At the r2SCAN+rVV10 level, Sr$_{2}$Ca$_{2}$Sb$_{2}$O (space group I4/mmm, no. 139) shows a shortest Ca–O bond length of 2.38 angstrom, a shortest Sr–O bond length of 2.79 angstrom and a shortest Ca–Sb bond length of 3.28 angstrom.

According to r2SCAN+U+rVV10, CsMnI$_{2}$Cl (space group P4/mmm, no. 123) has a spacing between the uppermost valence band and the next one of like spin of 0.18 eV.

According to r2SCAN+rVV10, CsNaPaCl$_{6}$ (space group P$\bar{3}$1c, no. 163) has an E_above_hull of 40 meV atom⁻¹, an atomisation energy per atom of 4.14 eV per atom, a ρ of 3.06 g/cm³ and a formation energy with SOC of -2.291 eV per atom.

According to DFT-r2SCAN, RhPdCu$_{6}$ (space group P4/mmm, no. 123) has a mean atomic volume of 12.3 Å³/atom.